[r2SCAN+U] Nb2VO5 (Pca21): largest atomic moment = 2.11 μB, lead of parallel spins over the best other order = -51 meV per magnetic atom